Simulation summary

compound, space group, system, theory, remark, result
rhombohedral In4PSb3, R3m, -, r2SCAN, -, unit-cell parameter a 4.523 angstrom; c lattice constant 44.38 angstrom; theoretical density 5.420 g/cm^3; nearest-neighbor distance averaged over all atoms 2.729 angstrom; minimum atomic pair distance r_min 2.565 angstrom
triclinic Co2Ni3Pt5Cu6 intermetallic, P1, -, PBEsol, -, D(E) averaged from about 0.4 eV below to about 0.4 eV above E_F 1.015 states/eV per atom; spin polarization near the Fermi level -39.20 %; maximum site-projected spin moment 1.750 μ_B; formation energy referenced to the Cm phases of CoNi4Cu3 and CoPt4Cu3 -20.15 meV/atom
tetragonal Ta4NbW intermetallic, P4/mmm, "(110) face, d_slab = 4.6 Å", r2SCAN+SOC, -, surface energy per unit area 2.67 J m-2
NbRuRhAl intermetallic, -, "slab cut parallel to the (110) plane, approximately 8 Å thick, with Ga on the outermost Al sites", LDA, -, D(E) averaged from about 0.2 eV below to about 0.2 eV above E_F 0.604 states/eV per atom
tetragonal tantalum boride (Ta3B2), P4/mbm, "Nb_Ta defect (12-fold site), substitution level 1/24", vdW-DF3-opt1, doubtful: it includes the strain energy of another functional's geometry, ΔE_sub 0.04 eV
trigonal MgLa3Al2 intermetallic, P-3m1, -, r2SCAN, -, D(E) averaged from about 0.4 eV below to about 0.4 eV above E_F 0.686 states/eV per atom
orthorhombic magnesium antimonide (MgSb2), Cmce, -, HSE06, doubtful: it includes the strain energy of another functional's geometry, formation energy from the elements -0.19 eV/atom
tetragonal tantalum iridium ruthenium silicide (Ta2IrRu5Si4), I4/mmm, -, r2SCAN, -, D(E) averaged from about 0.4 eV below to about 0.4 eV above E_F 0.479 states/eV per atom; VRH shear modulus G 107.5 GPa; Young's modulus (Voigt–Reuss–Hill average) 285.6 GPa; formation energy referenced to the P4/mmm phases of TaRu3Si2 and TaIr3Si2 -7.210 meV/atom; Poisson's ratio (Hill) 0.329; isotropic aggregate V_P 5.929 km s⁻¹
rhombohedral SrCaLa2In4 intermetallic, R-3m, "Sn_In defect (14-fold site), substitution level 1/16", PBEsol, -, D(E) averaged from about 0.4 eV below to about 0.4 eV above E_F 0.691 states/eV per atom
orthorhombic Sc4FeCo3 intermetallic, Fmmm, -, r2SCAN, -, average volume per atom 14.9 A^3/atom
monoclinic BiIO3Te, P21/c, "Sb_Bi defect, substitution level 1/4", ωB97X, -, theoretical largest energy gap near the Fermi level 7.566 eV; theoretical energy separation between the highest filled and lowest empty states 7.566 eV
orthorhombic AlAs2In4Sb3(100) slab, Imm2, d_slab = 4.4 Å, r2SCAN, -, surface energy per unit area 0.42 J m-2